Calculated properties

| Formula | Symmetry | Method | Volume [Å³ per atom] |
|---|---|---|---|
| CuNi8F24 | P1 | r²SCAN | 11.1 |
| Cu2Ta4O11 | P2/c | r²SCAN+U | 12.3 |
| Ag2CdSiTe4 | Pmn21 | r²SCAN | 31.5 |
| ZnAl2Se3 | P3m1 | HSE06+D3 | 23.1 |